Computed values

triclinic ZnIn₂Se₂S₂ (#1), negative charge carriers (e⁻) / HSE06+SOC / Seebeck coefficient at 900 K (doping 1e+18 per cm³): -428 μV/K / Seebeck coefficient at 900 K (doping 1e+19 per cm³): -236 μV/K / Seebeck coefficient at 900 K (doping 1e+20 per cm³): -87 μV/K
SrCa2(PO4)2 (R-3m), holes / r2SCAN+SOC / Seebeck coefficient at 900 K (doping 1e+18 per cm³): 853 μV/K / Seebeck coefficient at 900 K (doping 1e+19 per cm³): 654 μV/K / Seebeck coefficient at 900 K (doping 1e+20 per cm³): 456 μV/K / Seebeck coefficient at 900 K (doping 1e+21 per cm³): 259 μV/K
tetragonal magnesium mercury cadmium selenide MgHg₂CdSe₄ (#121), negative charge carriers (e⁻) / HSE06+SOC / Seebeck coefficient at 900 K (doping 1e+18 per cm³): -352 μV/K / Seebeck coefficient at 900 K (doping 1e+19 per cm³): -172 μV/K
orthorhombic barium thorium bromide BaThBr₆ (#51), negative charge carriers (e⁻) / HSE06+SOC / Seebeck coefficient at 900 K (doping 1e+18 per cm³): -731 μV/K / Seebeck coefficient at 900 K (doping 1e+19 per cm³): -533 μV/K / Seebeck coefficient at 900 K (doping 1e+20 per cm³): -336 μV/K / Seebeck coefficient at 900 K (doping 1e+21 per cm³): -146 μV/K
O3-lithium cobalt oxide, negative charge carriers (e⁻) / HSE06+SOC / Seebeck coefficient at 900 K (doping 1e+18 per cm³): -872 μV/K / Seebeck coefficient at 900 K (doping 1e+19 per cm³): -674 μV/K / Seebeck coefficient at 900 K (doping 1e+20 per cm³): -476 μV/K / Seebeck coefficient at 900 K (doping 1e+21 per cm³): -282 μV/K
hexagonal calcium magnesium germanide CaMgGe (#189), negative charge carriers (e⁻) / r2SCAN+SOC (remark: The undoped crystal's own electrons and holes change the coefficient by 10 μV/K or more up to 10¹⁸ per cm³ at 300 K, up to 10¹⁹ at 600 K and up to 10¹⁹ at 900 K, and the second set's often at heavier doping and lower temperature too. Those values hang on the gap, and on giving electrons and holes the same relaxation time. r2SCAN usually makes a gap too narrow. HSE06 gives these bands a gap of 0.24 eV) / Seebeck coefficient at 900 K (doping 1e+18 per cm³): -84 μV/K / Seebeck coefficient at 900 K (doping 1e+19 per cm³): -146 μV/K / Seebeck coefficient at 900 K (doping 1e+20 per cm³): -207 μV/K / Seebeck coefficient at 900 K (doping 1e+21 per cm³): -117 μV/K
monoclinic ordered SiTe₁.₅S₀.₅ (#8), negative charge carriers (e⁻) / r2SCAN+SOC (remark: The undoped crystal's own electrons and holes change the coefficient by 10 μV/K or more up to 10¹⁸ per cm³ at 900 K, and the second set's often at heavier doping and lower temperature too. Those values hang on the gap, and on giving electrons and holes the same relaxation time. r2SCAN usually makes a gap too narrow. HSE06 gives these bands a gap of 1.38 eV) / Seebeck coefficient at 900 K (doping 1e+18 per cm³): -478 μV/K / Seebeck coefficient at 900 K (doping 1e+19 per cm³): -370 μV/K / Seebeck coefficient at 900 K (doping 1e+20 per cm³): -186 μV/K / Seebeck coefficient at 900 K (doping 1e+21 per cm³): -68 μV/K
orthorhombic lanthanum niobium oxide La₃NbO₇ (#63), hole carriers / HSE06+SOC / Seebeck coefficient at 900 K (doping 1e+18 per cm³): 753 μV/K / Seebeck coefficient at 900 K (doping 1e+19 per cm³): 554 μV/K / Seebeck coefficient at 900 K (doping 1e+20 per cm³): 357 μV/K / Seebeck coefficient at 900 K (doping 1e+21 per cm³): 169 μV/K
ZnIn2Te4 (P-42m), electrons / r2SCAN+SOC (remark: The undoped crystal's own electrons and holes change the coefficient by 10 μV/K or more up to 10¹⁸ per cm³ at 900 K, and the second set's often at heavier doping and lower temperature too. Those values hang on the gap, and on giving electrons and holes the same relaxation time. r2SCAN usually makes a gap too narrow. HSE06 gives these bands a gap of 1.23 eV) / Seebeck coefficient at 900 K (doping 1e+18 per cm³): -555 μV/K / Seebeck coefficient at 900 K (doping 1e+19 per cm³): -373 μV/K / Seebeck coefficient at 900 K (doping 1e+20 per cm³): -189 μV/K / Seebeck coefficient at 900 K (doping 1e+21 per cm³): -68 μV/K
Mg2ZnTeO6 (R3), holes / HSE06+SOC / Seebeck coefficient at 900 K (doping 1e+18 per cm³): 868 μV/K / Seebeck coefficient at 900 K (doping 1e+19 per cm³): 669 μV/K / Seebeck coefficient at 900 K (doping 1e+20 per cm³): 471 μV/K / Seebeck coefficient at 900 K (doping 1e+21 per cm³): 272 μV/K
monoclinic lithium oxalate (Li₂C₂O₄) (#14), hole carriers / HSE06+SOC / Seebeck coefficient at 900 K (doping 1e+18 per cm³): 870 μV/K / Seebeck coefficient at 900 K (doping 1e+19 per cm³): 671 μV/K / Seebeck coefficient at 900 K (doping 1e+20 per cm³): 473 μV/K / Seebeck coefficient at 900 K (doping 1e+21 per cm³): 273 μV/K
trigonal CdSb₂O₆ (#162), negative charge carriers (e⁻) / HSE06+SOC / Seebeck coefficient at 900 K (doping 1e+18 per cm³): -471 μV/K / Seebeck coefficient at 900 K (doping 1e+19 per cm³): -276 μV/K / Seebeck coefficient at 900 K (doping 1e+20 per cm³): -109 μV/K
rocksalt cesium fluoride (#225), negative charge carriers (e⁻) / r2SCAN+SOC / Seebeck coefficient at 900 K (doping 1e+18 per cm³): -672 μV/K / Seebeck coefficient at 900 K (doping 1e+19 per cm³): -474 μV/K / Seebeck coefficient at 900 K (doping 1e+20 per cm³): -284 μV/K / Seebeck coefficient at 900 K (doping 1e+21 per cm³): -120 μV/K
orthorhombic LaPS (#62), negative charge carriers (e⁻) / HSE06+SOC / Seebeck coefficient at 900 K (doping 1e+18 per cm³): -378 μV/K / Seebeck coefficient at 900 K (doping 1e+19 per cm³): -297 μV/K / Seebeck coefficient at 900 K (doping 1e+20 per cm³): -129 μV/K
tetragonal magnesium zirconium nitride MgZrN₂ (#141), hole carriers / HSE06+SOC / Seebeck coefficient at 900 K (doping 1e+18 per cm³): 693 μV/K / Seebeck coefficient at 900 K (doping 1e+19 per cm³): 495 μV/K / Seebeck coefficient at 900 K (doping 1e+20 per cm³): 302 μV/K / Seebeck coefficient at 900 K (doping 1e+21 per cm³): 141 μV/K
K2SO4 (Pnma), holes / r2SCAN+SOC (remark: The holes are so heavy that they may hop rather than move in bands, which the calculation assumes) / Seebeck coefficient at 900 K (doping 1e+18 per cm³): 883 μV/K / Seebeck coefficient at 900 K (doping 1e+19 per cm³): 685 μV/K / Seebeck coefficient at 900 K (doping 1e+20 per cm³): 486 μV/K / Seebeck coefficient at 900 K (doping 1e+21 per cm³): 289 μV/K
monoclinic magnesium aluminum nitride Mg₃Al₂N₄ (#15), negative charge carriers (e⁻) / HSE06+SOC / Seebeck coefficient at 900 K (doping 1e+18 per cm³): -479 μV/K / Seebeck coefficient at 900 K (doping 1e+19 per cm³): -284 μV/K / Seebeck coefficient at 900 K (doping 1e+20 per cm³): -116 μV/K
monoclinic strontium tungsten oxide Sr₂WO₅ (#15), hole carriers / r2SCAN+SOC / Seebeck coefficient at 900 K (doping 1e+18 per cm³): 757 μV/K / Seebeck coefficient at 900 K (doping 1e+19 per cm³): 559 μV/K / Seebeck coefficient at 900 K (doping 1e+20 per cm³): 362 μV/K / Seebeck coefficient at 900 K (doping 1e+21 per cm³): 175 μV/K
rhombohedral potassium praseodymium telluride KPrTe₂ (#166), hole carriers / r2SCAN+SOC / Seebeck coefficient at 900 K (doping 1e+18 per cm³): 584 μV/K / Seebeck coefficient at 900 K (doping 1e+19 per cm³): 390 μV/K / Seebeck coefficient at 900 K (doping 1e+20 per cm³): 211 μV/K / Seebeck coefficient at 900 K (doping 1e+21 per cm³): 86 μV/K
monoclinic strontium thiocyanate (Sr(SCN)₂) (#15), hole carriers / r2SCAN+SOC / Seebeck coefficient at 900 K (doping 1e+18 per cm³): 792 μV/K / Seebeck coefficient at 900 K (doping 1e+19 per cm³): 594 μV/K / Seebeck coefficient at 900 K (doping 1e+20 per cm³): 396 μV/K / Seebeck coefficient at 900 K (doping 1e+21 per cm³): 202 μV/K
wurtzite GaP (P63mc), holes / HSE06+SOC / Seebeck coefficient at 900 K (doping 1e+18 per cm³): 638 μV/K / Seebeck coefficient at 900 K (doping 1e+19 per cm³): 440 μV/K / Seebeck coefficient at 900 K (doping 1e+20 per cm³): 250 μV/K / Seebeck coefficient at 900 K (doping 1e+21 per cm³): 102 μV/K
Re2SbO6 (C2/c), holes / HSE06+SOC / Seebeck coefficient at 900 K (doping 1e+18 per cm³): -5 μV/K / Seebeck coefficient at 900 K (doping 1e+19 per cm³): -5 μV/K / Seebeck coefficient at 900 K (doping 1e+20 per cm³): -6 μV/K / Seebeck coefficient at 900 K (doping 1e+21 per cm³): -11 μV/K
half-Heusler ScAuSn, negative charge carriers (e⁻) / HSE06+SOC / Seebeck coefficient at 900 K (doping 1e+18 per cm³): -34 μV/K / Seebeck coefficient at 900 K (doping 1e+19 per cm³): -56 μV/K / Seebeck coefficient at 900 K (doping 1e+20 per cm³): -184 μV/K / Seebeck coefficient at 900 K (doping 1e+21 per cm³): -108 μV/K
hexagonal yttrium niobium nitride YNbN₂ (#194), hole carriers / HSE06+SOC / Seebeck coefficient at 900 K (doping 1e+18 per cm³): 62 μV/K / Seebeck coefficient at 900 K (doping 1e+19 per cm³): 194 μV/K / Seebeck coefficient at 900 K (doping 1e+20 per cm³): 113 μV/K